Calculated properties

compound; space group; case; method; remark; formation energy for EF in the middle of the band gap [eV]
monoclinic YSbS3; No. 11; Mn_{Sb}, growth conditions most conducive to defect formation; r2SCAN+rVV10 with HSE06 band edges; further charges may be stable; 0.49
triclinic Ca2ZrTiSi2O10; No. 2; Nb_{Ti}, growth conditions most conducive to defect formation; r2SCAN with HSE06 band edges; further charges may be stable; -1.22
orthorhombic AgC6F5 (pentafluorophenylsilver); No. 63; O_{F}, 8g (0.24, 0.4, 0.25), in the defect's most favourable growth limit; r2SCAN+rVV10 with HSE06 band edges; -; 0.77
orthorhombic MgCrO4 (magnesium chromate); No. 63; Fe_{Mg}, in equilibrium with the host's decomposition products; r2SCAN with HSE06 band edges; further charges may be stable; 0.46